Q: What does DFT-LDA give for GeSi3 in R3m (at 2 GPa)?
A: The average volume per atom is 19.6 A^3/atom.

Q: What does GLLB-SC give for chalcopyrite lithium gallium telluride in I$\bar{4}$2d?
A: The electron effective mass is 0.54 m0.

Q: What does DFT (PBE) give for PtCu$_2$ in P$\bar{3}$m1 (+1% (0001) biaxial strain) (remark: without LO-TO splitting)?
A: The highest Γ-point phonon frequency is 234 1/cm.

Q: What does PW91 give for Co4B3 in C2/c (+3% biaxial strain in the (100) plane)?
A: The theoretical energy band gap is 0.00 eV.

Task: estimate the DFT (PBE) result for ordered Al$_{0.25}$Ga$_{0.75}$N in P3m1.
Answer: average volume per atom 11.6 A^3/atom

Task: estimate the DFT (PBEsol) result for Zn$_2$HfSnO$_6$ in R3 (+1.6% (11$\bar{2}$0) biaxial strain).
Answer: average volume per atom 11.6 A^3/atom

Task: estimate the PET-OMat-S (machine-learned potential) result for Hf$_2$Ti$_3$CN$_4$ in C2/m (+3% (100) biaxial strain, out-of-plane dimension fixed).
Answer: E$_{strain}$ 35.19 meV per atom and mean in-plane normal stress in the tension-positive convention 16.20 GPa

Task: estimate the WC result for ordered Hf$_{0.5}$Ti$_{0.5}$I$_4$ in P2 (+1% [100] uniaxial strain).
Answer: theoretical direct gap E$_g$,dir 1.088 eV

Experimentally, Ti (β, bcc, Im-3m) at ambient pressure has a density of 4.4 g/cm³ (high-temperature phase).
Task: estimate the DFT (PBE) result for beta-titanium (at 2 gigapascals).
Answer: density ρ 4.694 g/cc, mean NN distance 2.802 Å and shortest interatomic distance involving Ti 2.802 Å

Q: What does DFT (r2SCAN) give for SrGeCrNbO$_6$ in F$\bar{4}$3m (lattice parameters set to SrSnCrNbO$_6$ values)?
A: The total magnetic moment per atom is 0.30 μ_B/atom.

Experimentally, Sb2S3 (Pnma) has a smallest direct gap of 1.72 eV (single crystal, optical absorption).
Task: estimate the DFT-LDA result for antimony sulfide (Sb$_2$S$_3$) in C2/m.
Answer: theoretical direct gap E$_g$,dir 0.420 eV

Q: What does MACE-MPA-0+D3(BJ) (machine-learned potential) give for Sr$_2$ZrSnO$_6$ in P4/m (+2% (001) biaxial strain, out-of-plane dimension fixed)?
A: The E$_{strain}$ is 10.73 meV per atom and the mean in-plane normal stress in the tension-positive convention is 5.929 GPa.